Calculations on hcp Ru(10-10) with one adsorbed F atom per cell (cut with its top layer 0.78 Å above the next, 92 Å² surface cell) with r2SCAN meta-GGA yield a mean Ru-F bond length between added atoms and substrate of 2.11 Å.